First-principles data

| formula | space group | case | method | result |
|---|---|---|---|---|
| CaF$_2$ | Fm$\bar{3}$m | copper-on-calcium substitution (CuCa), 1 out of 8 | GGA-PBEsol | substitution energy 8.40 eV |
| Sr$_5$Ga$_2$Bi | I4/mcm | tin-on-gallium substitution (SnGa) (site 2 of 2), with 12.5% tin | GGA-PBEsol | N(E) within ~0.4 eV of E$_F$ 0.792 states/eV per atom |
| Zr$_5$NbFe$_3$Zn$_3$ | Cmm2 | - | SevenNet-0 (machine-learned potential) | formation energy -0.22 eV atom⁻¹ |
| ZrVSe$_4$ | P2$_1$ | (100) surface plane, 11.1 Å thick | optB88-vdW | magnetic moment per atom 0.17 Bohr magnetons per atom |
| UBiTe | P4/nmm | (100) surface plane, 10.9 Å thick | PBEsol+D4 | N(E) within ~0.2 eV of E$_F$ 2.498 states/eV per atom; spin polarisation of the electronic states near the Fermi level 95.86 %; maximum local spin moment 2.417 μ_B |
| KGaPo$_2$ | I4/mcm | - | r2SCAN meta-GGA | theoretical direct band gap 0.823 eV |
| CaScSe$_2$ | P4/nmm | (100) surface plane, 4.0 Å thick | GGA-PBEsol | N(E) within ~0.2 eV of E$_F$ 0.768 states/eV per atom |
| CaNiAsN | P4/nmm | Sr substituting for Ca, 1 in 8 | rev-vdW-DF2 | N(E) within ~0.4 eV of E$_F$ 0.387 states/eV per atom |